DFT results

Compound & Space group & System & Theory & Result & experimental value \\
\hline
chalcopyrite SnZnP2 & I-42d & +2% biaxial strain parallel to (110) & hybrid DFT (HSE06) & a-axis length 5.692 angstrom; length of lattice vector c 11.57 angstrom; density ρ 4.363 g/cc; mean nearest-neighbor separation 2.440 angstrom; distance from phosphorus to the closest atom in its first coordination shell 2.412 angstrom; distance from phosphorus to the furthest atom in its first coordination sphere 2.542 angstrom & unstrained SnZnP2 (chalcopyrite, I-42d): a = 5.65, c = 11.3 Å (298 K), density 4.527 g/cm³ (X-ray) \\
Cu3NbS3Se & R3m & - & hybrid DFT (HSE06) & a-axis length 7.992 angstrom; length of lattice vector c 9.517 angstrom; density ρ 4.341 g/cc; mean nearest-neighbor separation 2.330 angstrom & - \\
CoCuCsS2 & I-4m2 & - & DFT (PBEsol) & a-axis length 3.834 angstrom; length of lattice vector c 13.82 angstrom; density ρ 5.225 g/cc; mean nearest-neighbor separation 2.535 angstrom; distance from cobalt to the closest atom in its first coordination shell 2.298 angstrom; distance from cobalt to the furthest atom in its first coordination sphere 2.298 angstrom & - \\
InScNa2Cl6 & R3 & - & DFT (PBEsol) & a-axis length 7.087 angstrom; length of lattice vector c 36.44 angstrom; density ρ 2.631 g/cc; mean nearest-neighbor separation 2.597 angstrom; distance from sodium to the closest atom in its first coordination shell 2.710 angstrom; distance from sodium to the furthest atom in its first coordination sphere 2.938 angstrom & - \\
Hf6CoSe2 & P-62m & - & DFT (r2SCAN) & a-axis length 7.437 angstrom; length of lattice vector c 3.494 angstrom; density ρ 12.78 g/cc; mean nearest-neighbor separation 2.702 angstrom & - \\
PdO2F2 & P-1 & external pressure of 2 GPa & HSE06+D3 & a-axis length 4.668 angstrom; b 5.308 angstrom; length of lattice vector c 5.591 angstrom; density ρ 4.861 g/cc; mean nearest-neighbor separation 1.690 angstrom; distance from fluorine to the closest atom in its first coordination shell 1.966 angstrom & - \\
Sc5HfN6 & C2/m & -1% uniaxial strain along [100] & DFT (r2SCAN) & a-axis length 5.466 angstrom; b 9.576 angstrom; length of lattice vector c 5.522 angstrom; density ρ 5.932 g/cc; mean nearest-neighbor separation 2.226 angstrom; distance from hafnium to the closest atom in its first coordination shell 2.208 angstrom & - \\
Fe2S3N & Pm & - & DFT (r2SCAN) & a-axis length 4.261 angstrom; b 3.254 angstrom; length of lattice vector c 5.239 angstrom; density ρ 5.072 g/cc; mean nearest-neighbor separation 1.988 angstrom & - \\
ordered CsBa0.5Sr0.5TeF & P4mm & external pressure of 4.5 GPa & hybrid DFT (HSE06) & a-axis length 4.724 angstrom; length of lattice vector c 10.43 angstrom; density ρ 5.593 g/cc; mean nearest-neighbor separation 2.995 angstrom; distance from barium to the closest atom in its first coordination shell 2.639 angstrom; distance from barium to the furthest atom in its first coordination sphere 2.639 angstrom & - \\
SiSe2 & P21/c & - & r2SCAN+D3(BJ) & a-axis length 6.307 angstrom; b 16.98 angstrom; length of lattice vector c 6.172 angstrom; density ρ 3.804 g/cc; mean nearest-neighbor separation 2.280 angstrom; β (conventional cell) 100.6 ° & SiSe2 (phase not stated): density 3.665 g/cm³ \\
C10H12N2O8S2 & P-1 & - & HSE06+D3 & a-axis length 6.743 angstrom; b 7.041 angstrom; length of lattice vector c 7.955 angstrom; density ρ 1.668 g/cc; mean nearest-neighbor separation 1.179 angstrom; distance from hydrogen to the closest atom in its first coordination shell 1.037 angstrom & - \\
ordered Y2Si0.5Ge0.5S & Cmmm & - & DFT (r2SCAN) & a-axis length 8.087 angstrom; b 11.40 angstrom; length of lattice vector c 4.038 angstrom; density ρ 4.644 g/cc; mean nearest-neighbor separation 2.848 angstrom & - \\